{"formula": "bare NiAl(110) versus amorphous HfO2 with 6.7 OH per nm²", "case": "initial uptake of tetrakis(tert-butoxo)hafnium with no inhibitor, precursor at 10 Pa", "xc": "transition-state theory on rev-vdW-DF2//r²SCAN+rVV10 (no better than guessing on published processes)", "remark": "this method missed its lab check on sticking probabilities; first steps on ideal surfaces, not a film's selectivity; one patch of a glass that a learned potential made; this approach missed its lab check on selectivity; uptake on NiAl(110) may be too high", "log10 of the uptake rate on NiAl(110) over that on HfO2 at 150 °C": -3.7, "log10 of the uptake rate on NiAl(110) over that on HfO2 at 250 °C": -5.2, "log10 of the uptake rate on NiAl(110) over that on HfO2 at 350 °C": -5.9}
{"formula": "amorphous SiO2 with 4.1 OH per nm²", "case": "reaction O-[C3H9Si]* + Mn(iPr-amd)2 → O-Mn(iPr-amd)* + [C3H9Si]iPr-amd (Mn(iPr-amd)2 = bis(N,N'-diisopropylacetamidinato)manganese) at a full inhibitor layer of (dimethylamino)trimethylsilane (bound by SiMe3(NMe2) + H* → SiC3H9* + C2H7N; 2.8 per nm²), less one molecule per cell,, 1.45 nm² cell", "xc": "r²SCAN+rVV10", "remark": "not checked against measurements; a higher saddle may lie on the way; an unconfirmed saddle; crowded by its periodic images; one patch of a glass that a learned potential made; the slab has a lower form", "reaction barrier from the adsorbed state [eV]": 2.95}
{"formula": "Si0.5Ge0.5(100), with OH on each dimer's Si and H on its Ge, on alternate sides of the row", "case": "reaction MoO2Cl2 → MoOCl2(H)* + O* (in which the surface's Si-Ge bond parts, with what it took from the surface in brackets, with further changes of bonds), 1.22 nm² cell", "xc": "r²SCAN+rVV10", "remark": "one random arrangement of the alloy; other bonds change too", "length of the O-Si bond created by the reaction, measured in the product [angstrom]": 1.67}
{"formula": "amorphous HfO2 film surface with an areal OH density of 6.7/nm²", "case": "reaction O-H* + HfCpCl3 → O-HfCl3* + CpH (HfCpCl3 = trichloro(cyclopentadienyl)hafnium) at a full inhibitor layer of (dimethylamino)trimethylsilane (bound by SiMe3(NMe2) + H* → SiC3H9* + C2H7N; 2.5 per nm²), 1.19 nm² cell, gas at 10 Pa", "xc": "transition-state theory on optB88-vdW//r²SCAN+rVV10", "remark": "not checked against measurements; one patch of a glass that a learned potential made; with estimated vibrations", "log10 of net reaction events per site per second at 150 °C, disregarding competing reactions": -11.8, "log10 of net reaction events per site per second at 250 °C, disregarding competing reactions": -10.1, "log10 of net reaction events per site per second at 350 °C, disregarding competing reactions": -9.0}
{"formula": "TiN(111) terminated by a full O overlayer where the next N plane would sit, with one H per three O", "case": "reaction O-H* + Ru(acac)2(CO)2 → O-Ru(acac)(CO)2* + Hacac (Ru(acac)2(CO)2 = bis(acetylacetonato)dicarbonylruthenium), 1.62 nm² cell", "xc": "optB88-vdW//r²SCAN+rVV10", "remark": "not checked against measurements", "reaction energy to the fully separated products, referenced to the separated reactants [eV]": -0.36, "overall reaction energy, separated reactants to separated products (annealed surface) [eV]": -0.62}
{"formula": "bare Cu(100)", "case": "HfCl4 adsorbed on a full inhibitor layer of butanethiol (bound by BuSH → C4H9S* + ½ H2; 5.9 per nm²), less one molecule per cell,, 1.01 nm² cell, gas at 10 Pa", "xc": "transition-state theory on optB88-vdW//r²SCAN+rVV10", "remark": "not checked against measurements; the adsorbed precursor has a lower state, perhaps behind a barrier; the reference layer relaxed to a lower form; with estimated vibrations", "log10 θ_mol,eq (fractional, non-reactive) at 250 °C": -7.8}
{"formula": "bare Ru(0001)", "case": "reaction Ru(acac)3 → Ru(acac)2* + acac* (Ru(acac)3 = tris(acetylacetonato)ruthenium), 1.57 nm² cell, gas at 10 Pa", "xc": "transition-state theory on rev-vdW-DF2//r²SCAN+rVV10", "remark": "this method missed its lab check on sticking probabilities; a higher saddle may lie on the way; crowded by its periodic images; the adsorbed molecule has a nearly broken bond", "base-10 logarithm of the unimolecular rate constant from the adsorbed state in s⁻¹ at 250 °C": 3.8}
{"formula": "a-WO3 surface (4.1 OH nm⁻²) representing the native oxide of tungsten", "case": "tricarbonyl(cycloheptatriene)molybdenum adsorbed, 1.46 nm² cell", "xc": "transition-state theory on rev-vdW-DF2//r²SCAN+rVV10", "remark": "not checked against measurements; one patch of a glass that a learned potential made", "molecular desorption activation energy from the local Arrhenius slope at 250 °C [eV]": 0.69, "log10(k_des/s⁻¹) for molecular desorption at 150 °C": 10.0, "log10(k_des/s⁻¹) for molecular desorption at 250 °C": 11.6, "log10(k_des/s⁻¹) for molecular desorption at 350 °C": 12.6}